First-principles data

D022 titanium trialuminide, neutral titanium vacancy defect (VTi), simulation box of 36 atoms | DFT (r2SCAN) | electronic density of states near the Fermi level (within about 0.4 eV): 0.418 states/eV per atom
Si4C3Ge [Pm], boron substituting for carbon (BC) (site 3 of 3), x_B = 16.7% | GFN1-xTB (tight binding) | electronic density of states near the Fermi level (within about 0.4 eV): 0.134 states/eV per atom
Na2AuSn [F-43m], neutral oxygen interstitial defect (O_i), simulation box of 32 atoms | DFT-PBEsol | electronic density of states near the Fermi level (within about 0.4 eV): 0.332 states/eV per atom
TaNb2C3 [I4/mmm], neutral carbon-on-niobium antisite defect (CNb), simulation box of 30 atoms | SCAN | electronic density of states near the Fermi level (within about 0.4 eV): 0.272 states/eV per atom
SnPb2Ge3 [I-4m2], neutral Ge-on-Sn antisite, 30-atom cell | DFT-PBEsol (remark: doubtful) | electronic density of states near the Fermi level (within about 0.4 eV): 0.169 states/eV per atom
K2BiPb3 [R-3m] | DFT (LDA) (remark: doubtful: the k-mesh, or the interpolation on it, may be too coarse) | electronic density of states near the Fermi level (within about 0.4 eV): 0.438 states/eV per atom
Ce [Fm-3m] | r2SCAN+SOC | electronic density of states near the Fermi level (within about 0.4 eV): 2.354 states/eV per atom
Ba2Pd4BiAs3 [I4mm], copper substituting for palladium (CuPd), x_Cu = 25% | DFT-PBEsol | electronic density of states near the Fermi level (within about 0.4 eV): 0.374 states/eV per atom
ZrTa2Nb3N6 [Amm2], oxygen substituting for nitrogen (ON) (next to 3 Nb, 2 Ta and 1 Zr), x_O = 16.7% | DFT-PBEsol | electronic density of states near the Fermi level (within about 0.4 eV): 0.229 states/eV per atom
Ta2W2Ge3Si5 [Pm] | DFT (r2SCAN) | electronic density of states near the Fermi level (within about 0.4 eV): 0.240 states/eV per atom
TiNbAlC [P-3m1], tungsten substituting for titanium (WTi), substitution level 1/8 | DFT (r2SCAN) | electronic density of states near the Fermi level (within about 0.4 eV): 0.343 states/eV per atom
TaW2MoN4 [Amm2] | DFT (r2SCAN) | electronic density of states near the Fermi level (within about 0.4 eV): 0.413 states/eV per atom